First-principles data

a-In–Ga–Zn–O with cation ratio In:Ga:Zn = 2:2:1, In atom (bonded to 6 O at 2.04 to 2.50 Å), defect-free, quenched sample 8
functional: DFT-r2SCAN
remark: such values missed their lab check, which had only other elements; a learned potential made the glass
C_Q (e²qQ/h) of ¹¹⁵In: -291 MHz
electric-field-gradient (EFG) asymmetry η: 0.55

tetragonal (P42/nmc) HfO2 with Sc on 3.12% of the cation sites and F on 1.56% of the anion sites, stress-free, one quasi-random Hf31ScO63F cell
functional: DFT (LDA)
remark: not checked against measurements
orientationally averaged ε_∞: 5.18

N2 adspecies on the Al termination of Al3Ti(110)
functional: optB88-vdW//rev-vdW-DF2
remark: the same calculation in rev-vdW-DF2 missed its lab check on binding energies
G_ads (harmonic), 10 Pa, 200 °C: 0.41 eV
G_ads (harmonic), 10 Pa, 300 °C: 0.66 eV
G_ads (harmonic), 10 Pa, 400 °C: 0.91 eV

the aqueous conversion of [SnCl(OH)(H2O)2] (seesaw, singlet) to [SnCl(OH)] (bent, singlet), balanced by liquid water
functional: r²SCAN-D4/SMD//B3LYP-D4 with no outer waters
remark: not checked against measurements
ΔG° at 25 °C: 16.1 kJ mol⁻¹

CH3C overlayer on CoSi(100) with both Co and Si exposed, 1.17 nm² cell
functional: optB88-vdW//rev-vdW-DF2
remark: not checked against measurements; the surface itself rearranges
E_form per adsorbate (mean, 8.5 nm⁻², reference states CH4(g), H2(g)): 2.38 eV
E_form per adsorbate (mean, 10.2 nm⁻², reference states CH4(g), H2(g)): 2.58 eV

native copper oxide modeled as Cu2O(100) with 5.6 bridging OH nm⁻², reaction O-H* + Hf(OtBu)4 → O-Hf(OtBu)3* + tBuOH (Hf(OtBu)4 = tetrakis(tert-butoxo)hafnium), 1.43 nm² cell, gas at 10 Pa
functional: transition-state theory on HSE06-D3(BJ)//r²SCAN+rVV10
remark: r2SCAN+rVV10 missed its lab check on sticking probabilities; crowded by its periodic images; includes a rearrangement of the surface
log10 of the net rate per site in s⁻¹ at 150 °C, ignoring competing reactions: 4.1
log10 of the net rate per site in s⁻¹ at 250 °C, ignoring competing reactions: 4.0
log10 of the net rate per site in s⁻¹ at 350 °C, ignoring competing reactions: 3.3
log10 of the net rate per site in s⁻¹ at 450 °C, ignoring competing reactions: 2.1

wurtzite AlN alloyed with La at 8.33% of the cation sites, (0001) film at -3% biaxial strain, one quasi-random Al44La4N48 cell, uniform polarization reversal through the layered hexagonal structure
functional: DFT-PBEsol
remark: not checked against measurements
ferroelectric switching barrier: 561.2 meV per formula unit
E_reversed − E_initial (dopants fixed in place): 0.3 meV per formula unit
spontaneous polarization P_s (half the switched charge along c): 141.2 μC/cm²

P4mm PbTiO3(001) ferroelectric capacitor with SrO-terminated SrRuO3(001) top and bottom electrodes in short circuit, 17 cation planes thick, ending in TiO2, cubic perovskite SrRuO3 strained to fit the film, abrupt single-domain model, with Al in place of all the outermost cations at its top interface, polarized toward the top interface
functional: r²SCAN+rVV10
remark: not checked against measurements
out-of-plane lattice strain in the center of the film relative to bulk under the same in-plane strain: -1.6 %
mean out-of-plane polar shift between the cation and anion sublattices in the bulk: 0.41 angstrom